Calculated properties

monoclinic gallia, Al incorporated on the Ga sublattice paired with Fe incorporated on the Ga sublattice (Al_Ga–Fe_Ga), charge 0, spin 5/2, on the Ga site with 6 O at a mean 2.00 Å and the Ga site with 6 O at a mean 2.00 Å, about C1 symmetry, nucleus: O with 1 Ga at 1.84 Å, 1 Al at 1.89 Å and 1 Fe at 1.96 Å, 1.96 Å from the atom with the most spin
functional: r2SCAN on HSE06 geometries
remark: in a test radical the isotropic part was over 25% off the all-electron value
isotropic ¹⁷O hyperfine coupling a: -15.2 MHz
axial ¹⁷O hyperfine coupling b (A∥ = a + 2b): -2.59 MHz

amorphous indium-gallium oxide (2:1 In:Ga), Ga atom (neighbours O at 1.82, 1.85, 2.09 and 2.10 Å; H at 1.55 Å; nearest metal In at 3.20 Å; 1.55 Å from the defect) at an O vacancy holding one H (charge -1; as H on metal; the missing O was bonded to 1 In and 2 Ga; nearest metals Ga at 1.7 Å, Ga at 1.9 Å, In at 1.9 Å, In at 3.2 Å and In at 3.3 Å)
functional: DFT-r2SCAN
remark: such values missed their lab check; a learned potential made the glass; it may ionize in a larger cell; metals trap two of the electrons, and in HSE06 such forms are almost never as stable as charge +1
quadrupole coupling C_Q of ⁷¹Ga: -33.9 MHz
field-gradient asymmetry η: 0.76

PtSi (platinum monosilicide) (Pnma, No. 62), isolated 1.45 nm thick (010) slab, 8 atomic layers, 300 K, current along [100]
functional: PBEsol + non-self-consistent spin-orbit coupling on rescaled r2SCAN geometries
remark: not checked against measurements
ballistic conductance per width: 7.79 G₀/nm
ballistic conductance per cross-sectional area: 0.420 ×10¹⁵ S/m²
ratio to the bulk's ballistic conductance per area: 0.931
ratio to the bulk's conductivity (at the same constant relaxation time): 0.567

10-cation-layer rutile (P42/mnm) GeO₂(001) slab in vacuum, 2×2 cell, with 8 H2O taken up on each face per 78 Å² cell
functional: PBEsol on r2SCAN+rVV10 geometries
remark: the same calculation in r2SCAN+rVV10 missed its lab check
surface energy (mean of both faces, relative to the crystal and free H2O at 0 K): -0.56 J/m2
energy change from the bare film (per H2O taken up, negative if favorable): -1.644 eV

SiH4 adsorbed on Si-terminated CoSi2(111) precovered with 2.7 Me-amd per nm², 1.49 nm² cell, Me-amd: N,N'-dimethylacetamidinate
functional: RPBE//rev-vdW-DF2
remark: the same calculation in rev-vdW-DF2 missed its lab check on clean surfaces; the layer rearranges into a lower form than its reference; the layer has a lower arrangement that the search missed
adsorption energy (negative if bound): 0.34 eV

pristine Ag(111), ordered monolayer of the phosphonic acid C6H7O3P (R-PO(OH)2 → RPO3H* + ½ H2, R = phenyl), 4.63 molecules per nm², 2 per cell
functional: BEEF-vdW on rev-vdW-DF2 geometries
remark: not checked against measurements
reaction energy per molecule (from the uncoated surface and the gas, negative if favourable): -0.94 eV
work function of the uncoated surface: 4.65 eV

HCHO* → HCO* + H* on Ir(111) already carrying 7.8 × 10¹⁴ Cl adatoms/cm², 1.03 nm² cell
functional: RPBE//rev-vdW-DF2
remark: the layer rearranges into a higher form than its reference, and a lower one may exist; the search may have missed a lower arrangement of the layer; the clean surface's value is doubtful
energy of the transition state less that on the clean surface, both relative to the gas: 1.16 eV

a shorted capacitor of tetragonal (P4mm) KNbO3 (001) between Ir(001) electrodes, 16 cation planes thick, ending in NbO2 below and KO above, fcc Ir strained to fit the film, abrupt single-domain model, polarized toward the top interface
functional: TASK on r2SCAN+rVV10 geometries
remark: the same calculation in HSE06 missed its lab check; sensitive to the k-mesh; a band edge is near the Fermi level in r2SCAN+rVV10, so carriers may spill into the film
electron barrier (interface that the polarization points away from): 0.39 eV
electron barrier (interface that the polarization points toward): 0.16 eV
hole barrier (interface that the polarization points away from): 2.06 eV
hole barrier (interface that the polarization points toward): 2.28 eV

one P atom on suspended single-layer 1H-MoS₂ with one upper-face S replaced by O, where it lands from below
functional: r2SCAN+rVV10
calculated gap between the filled and empty levels at Γ (in a periodic sheet of 81 atoms): 0.59 eV

amorphous GeSe, reaction Ge-Ge + CH3OH → Ge-OCH3 + H-Ge of one molecule with one Ge-Ge bond, at one 2.72 Å bond picked as typical, with the attacked Ge bonded to 2 Se and 1 Ge, and the leaving Ge to 2 Se and 2 Ge at angles of 114°, 115° and 127° to the bond
functional: PBE0-D3(BJ) on r2SCAN+rVV10 geometries
remark: not checked against measurements; a learned potential made the glass; includes a lasting rearrangement of the glass
energy of the molecule beside the bond before it reacts (relative to the free gas and the empty glass): 0.76 eV

an O vacancy near the interface of orthorhombic Hf0.5Zr0.5O2(100) on amorphous Al2O3, 2.8 Å into the orthorhombic Hf0.5Zr0.5O2 from interface 2, at a site bonded to 2 Hf + 2 Zr
functional: DFT-HSE06
remark: one site in one model; this method missed its lab check
vertical level above valence band of orthorhombic Hf0.5Zr0.5O2 (charge -2 to -1): 4.71 eV
relaxation energy after the vertical transition (charge -2 to -1): 0.75 eV
mass-weighted displacement ΔQ between the charge states (-1/-2): 2.3 amu^½ Å

bimolecular gas-phase exchange MoF₅ + SiCl₄ → MoClF₄ + SiCl₃F
functional: r2SCAN-D4//ωB97X-D3(BJ)
remark: not checked against measurements
reaction enthalpy at 298 K: -56.5 kJ/mol

Sc-substituted Pbca Hf₀.₂₅Zr₀.₇₅O₂ (antipolar orthorhombic), Sc/(all cations) = 6.25%, compensating O vacancy site fraction = 1.56%, stress-free, one quasi-random Zr23Hf7Sc2O63 cell
functional: r2SCAN+rVV10
remark: not checked against measurements
energy relative to the polar Pca21 phase: -11.9 meV per formula unit

Si-Sn co-doped Pbcn HfO₂ (3.12 cat.% Si, 3.12 cat.% Sn), stress-free, one quasi-random Hf30SiSnO64 cell
functional: DFT-PBEsol
remark: not checked against measurements
energy relative to the polar Pca21 phase: 32.4 meV per formula unit

non-crystalline As₂Se₃, reaction Se-Se + H2O → Se-OH + H-Se of one molecule with one Se-Se bond, at one 2.36 Å bond picked for a low product, with the attacked Se bonded to 1 Se and 1 As, and the leaving Se to 1 Se and 1 As at an angle of 108° to the bond
functional: r2SCAN+rVV10
remark: barely checked against measurements; a learned potential made the glass; other bonds change too; probably about 0.2 eV too low, to judge by coupled cluster on molecules; the highest of 2 saddles; a higher saddle may lie on the way
transition-state energy (relative to the free gas and the empty glass): 1.82 eV
activation barrier (from the molecule's lowest state beside the bond): 2.34 eV

Ru(C₆H₆) adsorbed on Ru/Si-terminated CsCl-type RuSi(110) precovered with 14.4 Si per nm², 0.97 nm² cell
functional: RPBE//rev-vdW-DF2
remark: the same calculation in rev-vdW-DF2 missed its lab check on clean surfaces; the surface itself rearranges
formation energy (against Ru(s), CH4(g) and H2(g)): 6.56 eV
change in adsorption energy from the clean surface (positive if weaker): -0.68 eV

amorphous In-Ga-Zn oxide (In:Ga:Zn = 10:1:1), In atom (bonded to 6 O; 3.06 Å from the defect) at interstitial H (charge -1; as H on metal; nearest metals In at 1.8 Å, In at 2.6 Å, In at 2.9 Å, In at 3.0 Å and In at 3.1 Å)
functional: DFT-r2SCAN
remark: such values missed their lab check, which had only other elements; a learned potential made the glass; the structure isn't a minimum in HSE06; usually not the lowest form at this charge
quadrupole coupling C_Q of ¹¹⁵In: 360 MHz
field-gradient asymmetry η: 0.88

diamond-cubic Ge (Fd-3m), C on Ge's site next to N on Ge's site, at the measured lattice, charge 0, spin 1/2, about C3v symmetry, nucleus: Ge with 1 C at 1.99 Å and 3 Ge at 2.47 to 2.50 Å, 1.99 Å from the atom with the most spin, mean of 3 alike
functional: r2SCAN on HSE06 geometries
remark: the isotropic part lacks core polarization
isotropic ⁷³Ge hyperfine coupling a: 9.51 MHz
axial ⁷³Ge hyperfine coupling b (A∥ = a + 2b): -0.62 MHz

tetragonal barium titanium oxide (P4mm, No. 99), Rh incorporated on the Ba sublattice (Rh_Ba)
functional: DFT-HSE06
remark: the perfect host is probably unstable at 0 K; a charge may not be stable
highest stable charge: 3 e

missing oxygen atom in amorphous In-Ga-Zn oxide with In, Ga and Zn in the atomic ratio 5:1:6, 162-atom sample no. 2
functional: HSE06 (relaxed in HSE06) + transition-state theory with r2SCAN prefactors
remark: a learned potential made the glass; not checked against measurements; corrected for the glass's own relaxation
log10 of the defect's diffusivity in cm²/s (charge +2, at 100 °C): -20.1
log10 of the defect's diffusivity in cm²/s (charge +2, at 200 °C): -15.8
log10 of the defect's diffusivity in cm²/s (charge +2, at 300 °C): -13.1

reaction ScCp2* → Sc(cyclo[CCHCHCHCH])(Cp)* + H* on Sc/Si-terminated ScSi(010) (axes c < a < b)
functional: optB88-vdW//rev-vdW-DF2
remark: this method puts whole depositions too far uphill
reaction energy (each species adsorbed separately): -0.33 eV

lone Co adatom on Co(0001) precovered with 0.25 ML of N
functional: transition-state theory on RPBE
remark: not checked against measurements; the added element's arrangement is assumed; the prefactor is assumed, and may be tenfold off
rate per path of hopping in the easiest direction (25 °C): 37 s⁻¹
rate per path of hopping in the easiest direction (100 °C): 8400 s⁻¹
rate per path of hopping in the easiest direction (250 °C): 4.4e+06 s⁻¹
rate per path of hopping in the easiest direction (400 °C): 1.5e+08 s⁻¹

wurtzite aluminium nitride, Sc incorporated on the Al sublattice paired with an Al vacancy defect (Sc_Al–Vac_Al), charge -1, spin 1, about Cs symmetry, nucleus: Al with 4 N at 1.87 to 1.89 Å, 1.87 Å from the atom with the most spin, mean of 2 alike
functional: r2SCAN on HSE06 geometries
quadrupole coupling eQVzz/h of ²⁷Al: 2.94 MHz
net spin on the atom (in its Voronoi cell): -0.003 electrons

amorphous gallium-zinc oxide (5:1 Ga:Zn), O atom (bonded to 3 Ga and 1 Zn; 2.94 Å from the defect) at interstitial H (charge +1; as a hydroxyl; nearest metals Ga at 2.4 Å, Zn at 2.5 Å, Zn at 2.5 Å, Ga at 2.6 Å and Ga at 2.8 Å)
functional: DFT-r2SCAN
remark: not checked against measurements; a learned potential made the glass; without the cell's charged background, about 0.2 eV higher per unit of positive charge; with the core hole its sign may differ
initial-state O 1s binding-energy shift (relative to its element's mean in the defect-free film): 0.25 eV
initial-state O 1s binding-energy shift (relative to the same atom without the defect): 0.20 eV

fluorinated monoclinic ZrO2(-111), with 18.0 F per nm², band of the Zr-F stretch of F bonded to two Zr (mixed with the antisymmetric Zr-F stretch of F bonded to three Zr; the lower in wavenumber of 2 such; 3 modes per cell), 1.3 nm² cell
functional: rev-vdW-DF2
remark: such values missed their lab check in r2SCAN+rVV10; less sure, as it couples to atoms that were held
harmonic wavenumber (intensity-weighted mean): 458 cm-1

MoP (molybdenum monophosphide) (P6̄m2, No. 187), vacancy-mediated migration of Au, on Mo's site, paired with a vacancy of Mo
functional: DFT-r2SCAN
remark: this method missed its lab check; a structure wasn't relaxed in its final electronic state; a saddle isn't fully relaxed
activation energy of diffusion at a fixed vacancy concentration: 3.47 eV

reaction Rh(cyclo[CH2CHCHCHCHCH])(MeCp)* → Rh(MeCp)* + cyclo[CH2CHCHCHCHCH]* on Rh(100)
functional: rev-vdW-DF2
remark: the barrier may be too low, as DFT didn't follow the whole path
Rh-C distance in the transition state (breaking bond): 3.17 Å
magnitude of the transition state's imaginary frequency (rigid slab): 62 cm-1
net Bader charge on the adsorbate in the transition state: -0.42 e
zero-point correction to the forward barrier: -0.03 eV

amorphous indium-zinc oxide (1:1 In:Zn), In atom (bonded to 5 O; 3.49 Å from the defect) at an O vacancy with one H 4.2 Å away (charge +1; as H on metal; the missing O was bonded to 3 In and 1 Zn; the metals nearest to the vacant site are In at 2.0 Å, In at 2.3 Å, In at 2.5 Å, Zn at 2.6 Å and Zn at 2.6 Å)
functional: LAK on r2SCAN geometries
remark: such values missed their lab check, which had only other elements; a learned potential made the glass
quadrupole coupling C_Q of ¹¹⁵In: -161 MHz

gas-phase protolysis Ni(EtCp)2 + HCl → Ni(EtCp)Cl + EtCpH, EtCpH: 1-ethylcyclopentadiene
functional: PBE0-D3(BJ)//ωB97X-D3(BJ)
remark: the same calculation in ωB97M-V missed its lab check on transition metals' reaction enthalpies
reaction enthalpy at 298 K: 1.9 kJ/mol

alpha-aluminium oxide (R3̄c, No. 167), Y incorporated on the Al sublattice paired with an O vacancy defect (Y_Al–Vac_O), charge +1, spin 1/2, about C1 symmetry, nucleus: Y with 9 O at 2.07 to 3.04 Å, part of the defect, 3.06 Å from the atom with the most spin
functional: DFT-HSE06
net spin on the atom (in its Voronoi cell): 0.237 electrons
net s spin on the atom (in its PAW sphere): 0.028 electrons
net p spin on the atom (in its PAW sphere): 0.083 electrons
net d spin on the atom (in its PAW sphere): 0.114 electrons
net f spin on the atom (in its PAW sphere): 0.005 electrons

bulk crystalline ZrF₄ (C2/c), etch reaction ZrF4(s) + 2 CF3COOH(g) → ZrF2(CF3COO)2(g) + 2 HF(g)
functional: rev-vdW-DF2//r2SCAN+rVV10
remark: only r2SCAN+rVV10 has a lab check's verdict
overall reaction energy per atom removed: 2.45 eV

N out-diffusion at the ferromagnetic Ni(111) surface, the most weakly bound atom of an adsorbed layer of 4.2 N atoms/nm² (2 per cell), with the others left on the surface, from its most stable site up to 2.15 Å deep to that on the surface
functional: r2SCAN+rVV10 + harmonic transition-state theory on rescaled rev-vdW-DF2 geometries and vibrations
remark: not checked against measurements; the saddle leads to a state with another adatom moved
log10 of the rate constant in s⁻¹ (200 °C): 8.9
log10 of the rate constant in s⁻¹ (300 °C): 9.6
log10 of the rate constant in s⁻¹ (400 °C): 10.2